DFT results

β-Ga2O3, interstitial nitrogen atom, charge state -1, at the O site coordinated by 3 Ga at 1.84–1.94 Å by DFT-r2SCAN (remark: such values missed their lab check, which had only other elements) → Ga 2p binding energy shift relative to defect-free bulk in the initial-state approximation (single atom 2.2 Å from the defect centre) -0.23 eV, initial-state Ga 2p core-level binding-energy shift relative to the perfect crystal, averaged over 2 atoms 2.3 Å from the defect center -0.35 eV, initial-state Ga 2p core-level binding-energy shift relative to the perfect crystal, averaged over 2 atoms 2.5 Å from the defect center -0.83 eV, Ga 2p binding energy shift relative to defect-free bulk in the initial-state approximation (single atom 3.1 Å from the defect centre) -0.36 eV
wurtzite GaN (P63mc), Si on Ga's site, charge +1 by DFT-r2SCAN (remark: such values missed their lab check, which had only other elements) → initial-state Ga 2p core-level binding-energy shift relative to the perfect crystal, averaged over 12 atoms 3.2 Å from the defect center 0.51 eV
ZnGaInO4 (P2/m), selenium substitutional on oxygen, Ga and Zn in ordered rows, +4 charge state, oxygen site bonded to 1 Ga at 1.94 Å and 3 In at 2.21–2.23 Å by DFT-r2SCAN (remark: such values missed their lab check, which had only other elements) → Ga 2p binding energy shift relative to defect-free bulk in the initial-state approximation (single atom 2.5 Å from the defect centre) 1.85 eV, In 3d binding energy shift relative to defect-free bulk in the initial-state approximation (single atom 2.6 Å from the defect centre) 1.63 eV, In 3d binding energy shift relative to defect-free bulk in the initial-state approximation (single atom 2.7 Å from the defect centre) 1.56 eV, In 3d binding energy shift relative to defect-free bulk in the initial-state approximation (single atom 3.1 Å from the defect centre) 1.41 eV, Zn 2p binding energy shift relative to defect-free bulk in the initial-state approximation (single atom 3.4 Å from the defect centre) 1.76 eV, In 3d binding energy shift relative to defect-free bulk in the initial-state approximation (single atom 3.6 Å from the defect centre) 1.29 eV
zinc-blende GaAs, arsenic-on-gallium antisite defect, in the q = 0 charge state by DFT-r2SCAN (remark: such values missed their lab check, which had only other elements; one k-point can split like atoms by about 0.3 eV) → initial-state Ga 2p core-level binding-energy shift relative to the perfect crystal, averaged over 6 atoms 4.0 Å from the defect center 0.02 eV, initial-state Ga 2p core-level binding-energy shift relative to the perfect crystal, averaged over 5 atoms 4.1 Å from the defect center -0.03 eV